[r2SCAN shifted to the HSE06 gap] Na₄ThW₄O₁₆ (I4₁/a, No. 88): static index of refraction (electronic only) = 1.82, optical permittivity ε_opt = 3.31, real refractive index (589 nm) = 1.85, double refraction at long wavelengths = 0.009, birefringence at 589 nm = 0.009, constringence = 38
[r2SCAN shifted to the HSE06 gap] TlInF₃ (I4/mmm, No. 139): static index of refraction (electronic only) = 1.83, optical permittivity ε_opt = 3.34, real refractive index (589 nm) = 1.88, double refraction at long wavelengths = 0.078, birefringence at 589 nm = 0.101, constringence = 22
[r2SCAN+rVV10 shifted to the HSE06 gap] K₂InP₂S₇ (C2/m, No. 12): static index of refraction (electronic only) = 2.15, optical permittivity ε_opt = 4.60, real refractive index (589 nm) = 2.24, double refraction at long wavelengths = 0.147, birefringence at 589 nm = 0.167, constringence = 17
[r2SCAN+rVV10 shifted to the HSE06 gap] C₁₄H₁₂CuN₈S₂ (C2/c, No. 15): static index of refraction (electronic only) = 1.78, optical permittivity ε_opt = 3.16, real refractive index (589 nm) = 1.81, double refraction at long wavelengths = 0.247, birefringence at 589 nm = 0.268, constringence = 31
[r2SCAN shifted to the HSE06 gap] BaNp(PO4)2 (C2/c): static index of refraction (electronic only) = 1.77, optical permittivity ε_opt = 3.15, real refractive index (589 nm) = 1.80, double refraction at long wavelengths = 0.035, birefringence at 589 nm = 0.039, constringence = 50
[r2SCAN+rVV10 shifted to the HSE06 gap] C11H14CuN4O7 (P-1): static index of refraction (electronic only) = 1.73, optical permittivity ε_opt = 3.00, real refractive index (589 nm) = 1.77, double refraction at long wavelengths = 0.373, birefringence at 589 nm = 0.406, constringence = 29
[r2SCAN shifted to the HSE06 gap] Pm₂MgTiO₆ (P2₁/c, No. 14): static index of refraction (electronic only) = 2.08, optical permittivity ε_opt = 4.32, real refractive index (589 nm) = 2.12, double refraction at long wavelengths = 0.037, birefringence at 589 nm = 0.040, constringence = 34
[r2SCAN+rVV10 shifted to the HSE06 gap] C8H12CuN18O6 (P-1): static index of refraction (electronic only) = 1.66, optical permittivity ε_opt = 2.76, real refractive index (589 nm) = 1.68, double refraction at long wavelengths = 0.181, birefringence at 589 nm = 0.189, constringence = 55